pristine Ru(0001), band of the antisymmetric C-H stretch of CH3 bonded to C (3 modes per cell) at the reacting site after the step AlMe2(OiPr) → AlMe(OiPr)* + Me*, A_cell = 1.0 nm² | rev-vdW-DF2 (remark: such values missed their lab check in r2SCAN+rVV10; the product may have lower forms) | harmonic wavenumber (intensity-weighted mean): 3020 cm-1
pristine Ir(111), band of the skeletal bend at CH bonded to two C, Ir and Pt (the higher in wavenumber of 2 such; one mode per cell) at the reacting site after the step Pt(MeCp)Me3 → C9H15Pt* + H* (Pt(MeCp)Me3 dissociates at a C-H bond of the ring's methyl), A_cell = 1.0 nm² | rev-vdW-DF2 (remark: such values missed their lab check in r2SCAN+rVV10; the product may have lower forms) | harmonic wavenumber: 877 cm-1
2H-WSe2 (P63/mmc), Nb on W's site next to interstitial H, 2H polytype, at the measured lattice, charge 0, C2v symmetry, local vibrational mode: the 3rd highest of 4 | DFT (r2SCAN) | harmonic wavenumber: 802 cm-1 | harmonic wavenumber (D in place of the defect's H): 570 cm-1
bare Mo(110), gain peak (mostly the C-O stretch of O bonded to C and two Mo; the highest in wavenumber of 3 such) in the infrared difference spectrum (after less before, reacting groups only, field normal to the surface, 20 cm-1 line width) of the step Ru(dmbd)(CO)3 → Ru(dmbd)(CO)2* + CO* (dmbd = 2,3-dimethylbutadiene), 1.1 nm² cell | r2SCAN+rVV10 (remark: such values missed their lab check in r2SCAN+rVV10; the product may have lower forms) | harmonic wavenumber: 1343 cm-1
a-InGaZnO4 with 6.9 surface OH sites per nm², band of the Ga-O stretch of OH bonded to two Ga (the higher in wavenumber of 2 such; one mode per cell) at the reacting site after the step O-GaMe2* + H2O → O-GaMe(OH)* + CH4 (earlier: GaMe3 binds at O-H and loses Me as CH4), A_cell = 1.2 nm² | r2SCAN+rVV10 (remark: such values missed their lab check in r2SCAN+rVV10; one small patch, and a learned potential made the glass; the product may have lower forms) | harmonic wavenumber: 500 cm-1 | harmonic wavenumber with D in place of H: 475 cm-1
(101) surface of α-cristobalite SiO2 with 4.9 Q³ silanols/nm², band of the bend of OH bonded to Si (mixed with the Si-O stretch of OH bonded to Si; motion of the slab's own bonds; the higher in wavenumber of 2 such; one mode per cell) at the reacting site after the step Mo(CO)6 → Mo(CO)5* + CO, A_cell = 1.6 nm² | rev-vdW-DF2 (remark: such values missed their lab check in r2SCAN+rVV10; the product may have lower forms) | harmonic wavenumber: 963 cm-1
β-Si3N4(0001) with 6.0 NH2/nm² and 6.0 NH/nm², band of the bend of NH bonded to Hf and Si (mixed with the motion of the slab's own bonds; one mode per cell) at the reacting site before the step N-Hf(NH2)(NMe2)2* + NH3 → N-Hf(NH2)2(NMe2)* + HNMe2 (earlier: Hf(NMe2)4 binds at N-H and loses NMe2 as HNMe2, then NH3 replaces the grafted group's NMe2 with NH2, releasing HNMe2), A_cell = 1.5 nm² | rev-vdW-DF2 (remark: such values missed their lab check in r2SCAN+rVV10) | harmonic wavenumber: 950 cm-1
bare (010)-oriented β-Ga2O3 surface, band of the Si-O stretch of O bonded to two Ga and Si (one mode per cell) at the reacting site after the step SiMe3(NMe2) → SiMe3* + NMe2*, A_cell = 1.4 nm² | DFT-PBEsol (remark: such values missed their lab check in r2SCAN+rVV10; the product may have lower forms) | harmonic wavenumber: 752 cm-1
rhombohedral lanthanum aluminium oxide (R-3c, rhombohedral), (H_i + Mg_Al) complex, charge 0, C1 symmetry, local vibrational mode: the highest of 4, mainly a stretch of O-H | RPBE at r2SCAN's lattice (remark: may depend on the cell's size and k-points; rough, as the stretch pulls hard on its neighbours) | harmonic wavenumber: 3053 cm-1
(111)-oriented silicon with hydrogen surface termination outside the reaction site, band of the Si-Si stretch of SiH2 bonded to two Si (mixed with the Si-Si stretch of SiH3 bonded to Si; one mode per cell) at the reacting site after the step Si2H6(g) → Si2H5* + H* (at two neighbouring top atoms (bare Si and bare Si)), A_cell = 1.2 nm² | DFT-PBEsol (remark: the product may have lower forms) | harmonic wavenumber: 464 cm-1
4H-carborundum (P6_3mc, hexagonal), (Si_C + Mg_Si) complex, 4H polytype, charge +3, Cs symmetry, local vibrational mode: the 2nd highest of 4, mostly of atoms other than the defect's Si, in a phonon gap | DFT (r2SCAN) (remark: its lab check passed, but had no case like this) | harmonic wavenumber: 678 cm-1 | harmonic wavenumber (¹³C in place of ¹²C at a C 1.97 Å from the defect's Si): 667 cm-1
HfZrO4 (Pc), La on Zr's site next to interstitial H, polar orthorhombic phase, Hf and Zr in alternate (001) planes, charge -2, C1 symmetry, local vibrational mode: the highest of 3 | HSE06 at r2SCAN's lattice | harmonic wavenumber (96-site cell, one k-point): 1429 cm-1